Calculated properties

crystal & system & functional & remark & result \\
\hline
α-cristobalite SiO2(101) with 2.4 OSiMe3 and 2.4 OH per nm² & band of the symmetric C-H stretch of CH3 bonded to Si (5 modes per cell) at the reacting site after the step O-H* + SiMe3(NMe2) → O-SiMe3* + HNMe2, 1.6 nm² cell & r²SCAN+rVV10 & such values missed their lab check in r2SCAN+rVV10; one of several forms of this termination; the product may have lower forms & harmonic band position averaged over modes with intensities as weights 3019 1/cm; Morse estimate of the anharmonic vibrational wave number 2893 1/cm; ω$_{harm}$ (D in place of H) 2171 1/cm \\
bare Si(001)-2×1 & band of the bend of SiH bonded to three Si (2 modes per cell) at the reacting site after the step GeH3CH3(g) → GeH2CH3* + H* (at the two atoms of one dimer (bare Si and bare Si)), 2.4 nm² cell & rev-vdW-DF2 & the product may have lower forms & harmonic band position averaged over modes with intensities as weights 592 1/cm \\